DFT results

formula, symmetry, system, theory, remark, result
As₂TeSe₆, C2/m, -, r2SCAN+rVV10, -, exfoliation energy per unit area 23.1 meV Å⁻²; exfoliation energy 92 meV atom⁻¹; single-layer electronic density of states at the Fermi energy 0.43 per eV per atom; work function W of the 2D sheet 5.58 eV; layer height h from lowest to highest nucleus 3.36 Å
Ba₂CaTe₃, P-3m1, "nitrogen on the tellurium site (NTe), crystallographic site 2d, x/a = 1/3, y/b = 2/3, z/c = 0.86", hybrid DFT (HSE06), -, transition level ε(2+/1+) measured from the VBM 0.67 eV; transition level ε(2+/1+) measured down from the CBM 1.51 eV; transition level ε(1+/0) measured from the VBM 0.78 eV; transition level ε(1+/0) measured down from the CBM 1.40 eV; transition level ε(0/1-) measured from the VBM 1.13 eV; transition level ε(0/1-) measured down from the CBM 1.05 eV
monoclinic zirconium oxide, P2₁/c, magnesium–aluminum defect pair (MgZr–AlZr), hybrid DFT (HSE06), the host may rearrange around Al_Zr–Mg_Zr(+2); the host may rearrange around Al_Zr(+1); the host may rearrange around Mg_Zr(+2), E_bind (positive = bound) for Fermi level at the host's own trapped hole's level 0.81 eV
ZnTe, P63mc, "Cu on Zn's site, site 2b at 1/3 2/3 0.12, in the growth that favours it most", r2SCAN+rVV10 with HSE06 band edges, further charges may be stable, ΔE_f(q = +1) with the Fermi energy at the VBM 0.77 eV; ΔE_f(q = 0) with the Fermi energy at the VBM 0.35 eV; ΔE_f(q = -1) with the Fermi energy at the VBM 0.89 eV
CaY₂O₄, Cmcm, oxygen self-interstitial (Oᵢ), r2SCAN with HSE06 band edges, -, number of unpaired electrons (q = +1) 1; number of unpaired electrons (q = 0) 0.00; number of unpaired electrons (q = -2) 0.00
Rb₂ZnH₄, Pnma, self-trapped hole, DFT (r2SCAN), -, trapping energy 0.81 eV; E_t − E_v 2.06 eV; lattice distortion energy 1.25 eV; barrier height for site-to-site hopping 0.38 eV
hexagonal gallium(III) nitride, -, tin–cadmium defect pair (SnGa–CdGa), hybrid DFT (HSE06), -, E_bind (positive = bound) for (Cd_Ga-Sn_Ga)¹⁺ formed from Cd_Ga⁰ + Sn_Ga¹⁺ 0.08 eV; E_bind (positive = bound) for (Cd_Ga-Sn_Ga)⁰ formed from Cd_Ga¹⁻ + Sn_Ga¹⁺ 0.45 eV
(100) Ba₂CoAuN surface, P4/mmm, "terminated by a half-occupied layer of BaAu, with BaCoN beneath", DFT (r2SCAN), -, displacement of surface barium atoms away from the middle of the slab -0.23 Å; displacement of surface gold atoms away from the middle of the slab -0.12 Å
Ruddlesden-Popper Ba2ZrO4, I4/mmm, Tm on Ba's site, r2SCAN with HSE06 band edges, further charges may be stable; 4f levels left out, transition level ε(1+/0) measured from the VBM 4.60 eV; transition level ε(1+/0) measured down from the CBM 0.01 eV
ordered In₀.₈₇₅Al₀.₁₂₅As, F-43m, "antisite arsenic on the indium sublattice (AsIn), Wyckoff position 4a (0, 0, 0)", r2SCAN+rVV10 with HSE06 band edges, further charges may be stable, transition level ε(1+/0) measured from the VBM 0.61 eV; transition level ε(1+/0) measured down from the CBM 0.09 eV
Ba₃Sc₄O₉, R-3m, "potassium on the barium site (KBa), 6c (0, 0, 0.42)", r2SCAN with HSE06 band edges, further charges may be stable, number of unpaired electrons (q = 0) 1; number of unpaired electrons (q = -1) 0.00
Ti7VN8, Fm-3m, "(100) surface, ending in Ti4N4 over Ti3VN4 and, on the other side, ending in Ti3VN4 over Ti4N4", DFT (r2SCAN), -, mean E_surf 1.48 J m-2; mean direction-averaged surface stress (tensile positive) 4.1 N/m
tungstenite (tungsten disulphide), P6₃/mmc, boron on the tungsten site (BW), r2SCAN+rVV10 with HSE06 band edges, further charges may be stable, number of unpaired electrons (q = 0) 1; number of unpaired electrons (q = -1) 2
Li₄SeO₅, C2/c, "nitrogen on the oxygen site (NO), 4e (0, 0.37, 0.25)", r2SCAN with HSE06 band edges, -, number of unpaired electrons (q = +3) 0.00; number of unpaired electrons (q = +1) 0.00; number of unpaired electrons (q = 0) 1; number of unpaired electrons (q = -1) 0.00
2H-tungsten diselenide, -, phosphorus–molybdenum defect pair (PSe–MoW), hybrid DFT (HSE06), -, transition level ε(0/1-) measured from the VBM 0.14 eV; transition level ε(0/1-) measured down from the CBM 1.31 eV
molybdenum borosilicide (T2), -, "(101) surface plane, Mo-terminated, with Si beneath", DFT (r2SCAN), -, work function 4.00 eV
BiGeTe₃, P-31m, "oxygen on the tellurium site (OTe), at the allowed chemical potentials that minimize its formation energy", r2SCAN+rVV10 with HSE06 band edges, further charges may be stable, ΔE_f(q = 0) with the Fermi energy at the VBM 1.54 eV; ΔE_f(q = -2) with the Fermi energy at the VBM 2.65 eV
(130) BaCuScSe₃ surface, Cmcm, "Cu-terminated, with Ba beneath", DFT (r2SCAN), -, surface energy σ 0.41 J m-2
w-aluminum nitride, -, scandium–calcium defect pair (ScAl–CaAl), DFT (r2SCAN), -, transition level ε(1+/0) measured from the VBM 0.03 eV; transition level ε(0/1-) measured from the VBM 0.57 eV
(111) La₂Rh₆B surface, Fm-3m, "LaRh₃-terminated, with B beneath", DFT (r2SCAN), -, work function 3.65 eV
Bi3In5S12, C2/m, "In on Bi's site, site 4i at 0.45 0 0.29", DD-RSH-CAM, further charges may be stable, transition level ε(0/2-) measured from the VBM 1.79 eV; transition level ε(0/2-) measured down from the CBM 0.44 eV
Sc₀.₅Ti₀.₅N, Fm-3m, random alloy, DFT (r2SCAN), "Its Ti was calculated without spin, though such an ion may have a moment. In our three tests the state with spin was the lower, so these values may be a wrong state's", cell volume per atom 10.3 Å^3/atom
(001) Ba₂IrO₄ surface, I4₁/acd, "O-terminated, with Ba beneath", DFT (r2SCAN), -, directionally averaged tensile surface stress 1.9 N/m
(11-20) ζ′-Au₅Sn surface, -, "Au₂Sn-terminated, with 3 Au beneath", DFT (r2SCAN), -, work function 4.80 eV
WCo3, P-6m2, "(10-11) surface, ending in W over Co", DFT (r2SCAN), -, work function 4.46 eV
Ca₄As₃, Pbam, "oxygen on the arsenic site (OAs), Wyckoff position 4g (0.14, 0.86, 0)", r2SCAN+rVV10 with HSE06 band edges, further charges may be stable, 0–0 transition energy for hole capture starting from charge state 0 0.90 eV; Franck–Condon relaxation energy on hole trapping by the 0 charge state 0.53 eV; average phonon energy for hole capture in charge state 0 22 meV; lower bound on the HR factor for hole capture at charge 0 24.0; classical activation barrier to radiationless hole capture at a centre of charge 0 0.06 eV
AlSnSbO₆, P-31c, silicon on the antimony site (SiSb), r2SCAN with HSE06 band edges, further charges may be stable, ZPL energy for electron capture by the 0 charge state 1.88 eV; Franck–Condon shift for electron capture at charge 0 1.28 eV; average phonon energy for electron capture in charge state 0 67 meV; lower bound to the Huang-Rhys S factor for electron capture at a centre in charge state 0 19.1; classical barrier for electron capture by multiphonon emission at a center of charge 0 0.07 eV
hexagonal boron nitride, -, magnesium on the boron site (MgB), PBE0, -, transition level ε(1+/0) measured from the VBM 1.35 eV; transition level ε(0/1-) measured from the VBM 2.22 eV
ZnAlAsSe, R3m, vacancy on the zinc sublattice (VZn), r2SCAN with HSE06 band edges, further charges may be stable, ZPL energy for electron capture by the -1 charge state 1.12 eV; Franck–Condon shift for electron capture at charge -1 0.50 eV; average phonon energy for electron capture in charge state -1 28 meV; lower bound to the Huang-Rhys S factor for electron capture at a centre in charge state -1 17.9; classical barrier for electron capture by multiphonon emission at a center of charge -1 0.19 eV; peak emission energy E_em for electron capture at charge -1 (if radiative) 0.61 eV
K₆Na₃GaSb₄, P6₃/mmc, europium on the sodium site (EuNa), r2SCAN+rVV10 with HSE06 band edges, -, number of unpaired electrons (q = +1) 7; number of unpaired electrons (q = 0) 8
CrTa₂O₆, P4₂/mnm, -, r2SCAN+U, -, electronic density of states N(E_F) with SO coupling 0.23 per eV per atom
MgScGaO₄, Imma, zinc on the scandium site (ZnSc), hybrid DFT (HSE06), further charges may be stable, transition level ε(0/1-) measured from the VBM 0.87 eV; transition level ε(0/1-) measured down from the CBM 3.91 eV